Calculated properties

a dielectric-dependent hybrid + SOC predicts that the interface of β-Al<sub>0.75</sub>Ga<sub>1.25</sub>O<sub>3</sub> with β-Ga<sub>2</sub>O<sub>3</sub> on a (010) β-Al<sub>1.25</sub>In<sub>0.5</sub>Ga<sub>0.25</sub>O<sub>3</sub> substrate (remark: this method failed a lab check: barrier for holes) has a hole barrier from the first layer into the second of 0.0218 eV.
r2SCAN+rVV10 gives the PbI<sub>2</sub>/WS<sub>2</sub> vdW heterojunction a binding energy of 11.9 meV/Å², a spacing of 3.57 Å and an interface dipole of -0.0548 eV.
r2SCAN+rVV10 with HSE06 band edges predicts that the Sb<sub>2</sub>Te<sub>2</sub>Se(0001) (R-3m)/InP(111)B (F-43m) interface has a valence offset (film less substrate) of -0.0895 eV and a conduction offset (film less substrate) of -1.26 eV.
r2SCAN+rVV10 gives Cu(100) (Fm-3m) on BiGaO<sub>3</sub>(001) (Pcca), lattice match 3 a shortest distance across of 2.01 Å and an interface dipole of -0.159 eV.
r2SCAN+rVV10 with HSE06 band edges gives the MoTe<sub>2</sub>(0001) (P6<sub>3</sub>/mmc)/GeSb<sub>2</sub>Te<sub>4</sub>(0001) (R-3m) interface a valence offset (film less substrate) of -0.660 eV and a conduction offset (film less substrate) of 0.321 eV.
r2SCAN+rVV10 gives Ni<sub>3</sub>Se<sub>2</sub>(10-11) (R32) on TiN(100) (Fm-3m) a work of separation of 1.31 J/m², a shortest distance across of 1.96 Å and a contact potential of 1.82 eV.
r2SCAN+rVV10 with HSE06 band edges gives Mo(110) on a SrO(110) substrate an electron barrier of 0.869 eV.
r2SCAN+rVV10 with HSE06 band edges gives the ZnV<sub>2</sub>O<sub>6</sub>(10-1) (C2/m)/LiCl(100) (Fm-3m) interface a valence offset (film less substrate) of -0.0125 eV and a conduction offset (film less substrate) of -4.32 eV.